Calculated properties

Compound & Symmetry & System & Method & Remark & Lattice thermal conductivity at 300 K (free paths limited by boundaries to 20 nm) [W/(m K)] & Lattice thermal conductivity at 300 K (free paths limited by boundaries to 100 nm) [W/(m K)] & Lattice thermal conductivity at 300 K (free paths limited by boundaries to 1000 nm) [W/(m K)] \\
\hline
4H-silicon carbide & P6$_3$mc & Ca atom occupying a Si lattice site, 4H polytype, quasi-cubic (k) Si site, charge +1, 3 unpaired electrons, no free-carrier scattering, 1e20 defects/cm³, averaged over directions & HSE06 (partly with r2SCAN force constants) + T-matrix and Boltzmann transport & the same calculation in r2SCAN missed its lab check on dopants that give free carriers; the defect's scattering is probably a little low; leaves out scattering by the defect's spin or reorientation; from a small supercell, whose images affect the defect strongly & 24.5 & 50.4 & 81.7 \\